Computed values

BiSnSe in P3m1, trigonal, B_i⁰ defect, supercell size: 24 atoms; optB88-vdW; calculated gap between filled and empty levels 0.000 eV